Within a learned potential, amorphous Si oxynitride with 23% N is found to have a density (d) of 2.468 g/cm^3, an atomic number density ρ<sub>0</sub> of 74.20 atoms/nm³ and a mean cation co-ordination number of 3.997.
Te<sub>81</sub>Sb<sub>19</sub> glass was studied in r²SCAN+rVV10 (remark: a learned potential made the glass), where its mass per unit volume equals 5.816 g/cm^3, its E equals 20.3 GPa, its average number of nearest neighbors per atom equals 2.47, its mean nearest-neighbour bond distance equals 2.884 Å and its formation energy per atom equals 0.0619 eV atom⁻¹.
Within r²SCAN+rVV10, La<sub>2</sub>O<sub>3</sub>-SrO-ZrO<sub>2</sub>-HfO<sub>2</sub> glass (molar ratio 25:43.7:21.2:10) (remark: a learned potential made the glass) is found to have a mass per unit volume of 5.691 g/cm^3, an E of 75.6 GPa, a mean number of nearest neighbours around a cation of 6.15, a mean nearest-neighbour bond distance of 2.404 Å and a formation energy per atom of -3.50 eV atom⁻¹.
Within r²SCAN+rVV10, Te<sub>72</sub>Sb<sub>21</sub>Ge<sub>7</sub> glass (remark: a learned potential made the glass) is found to have a mass per unit volume of 5.838 g/cm^3, an E of 22.4 GPa, an average number of nearest neighbors per atom of 2.61, a mean nearest-neighbour bond distance of 2.854 Å and a formation energy per atom of 0.0393 eV atom⁻¹.
Nb<sub>2</sub>O<sub>5</sub>-doped Ta<sub>2</sub>O<sub>5</sub> glass (24 mol% Nb<sub>2</sub>O<sub>5</sub>) was studied in r²SCAN+rVV10 (remark: a learned potential made the glass), where its mass per unit volume equals 6.640 g/cm^3, its E equals 91.1 GPa, its mean number of nearest neighbours around a cation equals 5.62, its mean nearest-neighbour bond distance equals 1.954 Å and its formation energy per atom equals -2.98 eV atom⁻¹.
Within r²SCAN+rVV10, ZrO<sub>2</sub>-SiO<sub>2</sub> glass (32 mol% SiO<sub>2</sub>, balance ZrO<sub>2</sub>) (remark: a learned potential made the glass) is found to have a mass per unit volume of 4.461 g/cm^3, an E of 105 GPa, a mean number of nearest neighbours around a cation of 5.54, a mean nearest-neighbour bond distance of 2.010 Å and a formation energy per atom of -3.40 eV atom⁻¹.
Te<sub>58</sub>As<sub>32</sub>Si<sub>10</sub> glass was studied in r²SCAN+rVV10 (remark: a learned potential made the glass), where its mass per unit volume equals 5.062 g/cm^3, its E equals 18.7 GPa, its average number of nearest neighbors per atom equals 2.56, its mean nearest-neighbour bond distance equals 2.607 Å and its formation energy per atom equals 0.0833 eV atom⁻¹.
amorphous Zn58Sn31Mg11 oxide was studied in r²SCAN+rVV10 (remark: a learned potential made the glass), where its mass per unit volume equals 5.807 g/cm^3, its E equals 109 GPa, its mean number of nearest neighbours around a cation equals 4.83, its mean nearest-neighbour bond distance equals 2.025 Å and its formation energy per atom equals -1.77 eV atom⁻¹.
Within r²SCAN+rVV10, SiO<sub>2</sub>-B<sub>2</sub>O<sub>3</sub>-GeO<sub>2</sub> glass (molar ratio 61.4:20.5:18.1) (remark: a learned potential made the glass) is found to have a mass per unit volume of 2.332 g/cm^3, an E of 42.8 GPa, a mean number of nearest neighbours around a cation of 3.66, a mean nearest-neighbour bond distance of 1.572 Å and a formation energy per atom of -2.62 eV atom⁻¹.
SnO<sub>2</sub>-In<sub>2</sub>O<sub>3</sub>-GeO<sub>2</sub> glass (molar ratio 52.4:22:25.6) was studied in r²SCAN+rVV10 (remark: a learned potential made the glass), where its mass per unit volume equals 6.274 g/cm^3, its E equals 104 GPa, its mean number of nearest neighbours around a cation equals 5.57, its mean nearest-neighbour bond distance equals 2.059 Å and its formation energy per atom equals -1.74 eV atom⁻¹.
Within r²SCAN+rVV10, Se<sub>44</sub>Sb<sub>27</sub>As<sub>17</sub>Ge<sub>12</sub> glass (remark: a learned potential made the glass) is found to have a mass per unit volume of 4.997 g/cm^3, an E of 21.2 GPa, an average number of nearest neighbors per atom of 2.72, a mean nearest-neighbour bond distance of 2.567 Å and a formation energy per atom of -0.0973 eV atom⁻¹.
Within r²SCAN+rVV10, Al<sub>2</sub>O<sub>3</sub>-HfO<sub>2</sub>-Lu<sub>2</sub>O<sub>3</sub>-ZrO<sub>2</sub> glass (molar ratio 33.8:30.9:13.2:22.1) (remark: a learned potential made the glass) is found to have a mass per unit volume of 6.215 g/cm^3, an E of 137 GPa, a mean number of nearest neighbours around a cation of 5.48, a mean nearest-neighbour bond distance of 2.023 Å and a formation energy per atom of -3.50 eV atom⁻¹.